At the r²SCAN+rVV10 level, cubic YZn(110) on a cubic CaO(100) substrate shows a shortest interfacial contact distance of 2.40 angstrom and an interface dipole of 2.93 eV.
According to r²SCAN+rVV10 with HSE06 band edges, Aea2 Si2CN4(100) on I-42d ZnSnAs2(110) has a valence-band edge of Si2CN4 above that of ZnSnAs2 of -1.68 eV and a conduction-band edge of Si2CN4 above that of ZnSnAs2 of 3.45 eV.
At the r²SCAN with HSE06 band edges level, TiAl deposited on AlSb(001) (remark: this method failed a lab check: a barrier's change between two contacts on one III–V crystal; this method failed a lab check: a barrier's change between two nitrides or other such compounds on Si or Ge) shows an n-type SBH of 0.988 eV and a p-type SBH of 0.583 eV.
At the r²SCAN+rVV10 level, a stack of two Ta2Te monolayers (remark: this method failed a lab check: work of separation) shows a work of separation of 0.526 J m-2.
According to r2SCAN, RbBaZn[B(OH)4]F4 in I-4 has a V/N of 13 Å^3/atom.
According to r²SCAN+rVV10 with HSE06 band edges, tetragonal PbClF(001) on top of rhombohedral KErS2(0001) (remark: 4f levels left out) has a valence-band edge of PbClF above that of KErS2 of -4.26 eV and a conduction-band edge of PbClF above that of KErS2 of -3.17 eV.
At the r²SCAN with hybrid band edges level, amorphous Si0.8Al0.2O1.9 on 4H-SiC (remark: a learned potential made the glass) shows a valence band offset (VBO, barrier for holes) of 3.29 eV.
According to HSE06 with spin–orbit coupling, the In0.6875Ga0.3125As0.8125P0.1875/In0.375Al0.625As0.6875P0.3125 heterojunction, coherently strained to (001)-oriented InP has a conduction-band edge of In0.375Al0.625As0.6875P0.3125 above that of In0.6875Ga0.3125As0.8125P0.1875 of 0.798 eV, a valence-band edge of In0.6875Ga0.3125As0.8125P0.1875 above that of In0.375Al0.625As0.6875P0.3125 of 0.302 eV, a computed band gap of In0.6875Ga0.3125As0.8125P0.1875 of 0.660 eV and a computed band gap of In0.375Al0.625As0.6875P0.3125 of 1.76 eV.
According to r²SCAN+rVV10, spinel ZnRh2O4(111) on a 1:2 ordered perovskite Ba3MgNb2O9(0001) substrate has a work of separation of 2.81 J m-2, a shortest interfacial contact distance of 1.96 angstrom and an interface dipole of 1.85 eV.
According to r²SCAN+rVV10 with HSE06 band edges, Fm-3m MgO(100) on Pa-3 RuTe2(100) has a valence-band edge of MgO above that of RuTe2 of -0.735 eV and a conduction-band edge of MgO above that of RuTe2 of 5.26 eV.
At the r2SCAN level, a (101)-oriented surface of orthorhombic ErOsIr intermetallic in Imma shows a surface formation energy of 2.2 J m-2.
At the r²SCAN with HSE06 band edges level, the HfO2–Pt3Cu interface (remark: a learned potential made the glass; doubtful) shows a p-type SBH of 2.97 eV.
At the r²SCAN+rVV10 level, Pnma CaTiO3(010) on I41/a SrZnF4(001) shows a work of separation of 1.55 J m-2, a shortest interfacial contact distance of 1.96 angstrom and an interface dipole of -1.29 eV.
At the r2SCAN level, cubic scandium magnesium nitride (Sc3MgN) in Pm-3m shows an exothermicity of the reaction with Mg(s) of 0.05 eV per Mg atom and a first-stage gravimetric Mg uptake capacity of 11.2 %.
At the r²SCAN+rVV10 level, P42/mnm TiO2(110) on 4H SiC(10-10) shows a work of separation of 1.86 J m-2, a shortest interfacial contact distance of 1.48 angstrom and an interface dipole of 0.288 eV.
At the r²SCAN+rVV10 with HSE06 band edges level, rhombohedral CuInO2(01-12) on top of cuprite Cu2O(111) shows a valence-band edge of CuInO2 above that of Cu2O of -0.391 eV and a conduction-band edge of CuInO2 above that of Cu2O of -0.657 eV.